DFT results

At the r²SCAN+U level, RbCeSn2Br8 in P-1, no. 2 shows a spin splitting between the valence band edges of 0.41 eV and an absolute difference between majority- and minority-spin CBM energies of 0.78 eV. At the r2SCAN level, SrRhGa2 in R-3m, no. 166 shows a DOS at the Fermi level of 0.49 per eV per atom. According to r2SCAN, D019 ZrNi3 in P6_3/mmc, no. 194 has an imaginary part of the interband dielectric function at 3 eV of 19 and an imaginary part of the interband dielectric function at 5 eV of 8.8. At the r2SCAN level, CaRu2SiAs in I4mm shows an avg. Bader charge (Ca) of 1.42 e, an avg. Bader charge (Ru) of -0.70 e, an avg. Bader charge (Si) of 0.51 e and an avg. Bader charge (As) of -0.53 e. At the r2SCAN level, Ni2IrZnB in P4/mmm, no. 123 shows an intraband plasma frequency of 1.58 eV, an RMS Fermi velocity of 3.04 ×10⁵ m/s, a ρ·λ of 65.9 ×10⁻¹⁶ Ω m², a lowest plasma frequency ω_p of 1.49 eV, a plasma frequency along the direction where it is highest of 1.62 eV and a ρλ product along the best axis of 65.1 ×10⁻¹⁶ Ω m². According to r2SCAN, CuInGa2 in Cmcm, no. 63 has a modulus of elasticity in shear of 12.0 GPa, an elastic modulus (E) of 34.1 GPa, a Poisson's ratio of 0.42, a calculated density of 7.52 g/cm3, a K of 73.1 GPa and an A^U of 3.2. According to r²SCAN+U shifted to the HSE06 gap, BaYCuFeO5 in P4mm, no. 99 has an index of refraction at 589 nm for light polarized perpendicular to the c-axis of 2.42 and a n_c(589 nm) of 2.07. At the r²SCAN+rVV10 shifted to the HSE06 gap level, AlSb in P42/mnm shows a theoretical offset of the absorption onset above the band gap of 0.83 eV, a lowest photon energy with direct absorption coefficient α_dir ≥ 10 μm⁻¹ of 2.74 eV, a 589 nm absorption coefficient due to k-conserving transitions of 0.80 per μm and a theoretical maximum power conversion efficiency of a 0.5 μm thick solar cell from direct absorption of 12.9 %. At the r2SCAN level, CeSi5 in Immm shows a μ_0M_s of 0.029 T and a spin polarization of the density of states at the Fermi level of 6 %. According to r2SCAN, Mg2GaAl in C2/m, no. 12 has a second-order elastic constant C11 of 99.0 GPa, a second-order elastic constant C12 of 35.0 GPa, a second-order elastic constant C13 of 38.3 GPa, a second-order elastic constant C22 of 105 GPa, a second-order elastic constant C23 of 29.8 GPa and a second-order elastic constant C33 of 103 GPa. According to r2SCAN, TbCo2B2 in I4/mmm, no. 139 has a reflectivity for light of wavelength 450 nm of 41 %, a reflectivity for light of wavelength 550 nm of 49 %, a reflectivity for light of wavelength 633 nm of 50 % and a reflectivity for light of wavelength 650 nm of 51 %. According to r²SCAN+rVV10, PbGaIBr4 in C2/m, no. 12 has an electric field gradient V_zz at I of -31.5 ×10²¹ V/m², a (V_xx − V_yy)/V_zz at the I site of 0.45, a magnitude of e²qQ/h at the I site of 525 MHz and a frequency of the uppermost I NQR line of 152 MHz.